Calculated properties

Formula, Symmetry, System, Method, Remark, Result
Bi2Si3O9, P63/m, "Mn substituting for Si, 1 in 6", PBEsol+SOC, -, total spin moment m_s of the cell 2.99 Bohr magnetons; maximum local spin moment 2.512 Bohr magnetons; largest magnitude of the atomic orbital moment μ_L 0.030 Bohr magnetons
half-Heusler HfIrSb, "F-43m, no. 216", "point defect Nb_Hf, 1 in 16", BEEF-vdW, -, total spin moment m_s of the cell 0.923 Bohr magnetons; maximum local spin moment 0.521 Bohr magnetons
TaMnTe2, -, "neutral point defect v_Te (4-fold site) in a sheet, 32-atom cell", HSEsol, "doubtful: the k-mesh, or the interpolation on it, may be too coarse", total spin moment m_s of the cell 19.97 Bohr magnetons
Mg3GaAlN4, "Cc, no. 9", "neutral point defect v_Mg (site 3 of 3), 36-atom cell", r2SCAN, "doubtful: the moment doesn't fit the electron count, so bands are partly filled on this k-mesh", total spin moment m_s of the cell 0.741 Bohr magnetons; maximum local spin moment 0.292 Bohr magnetons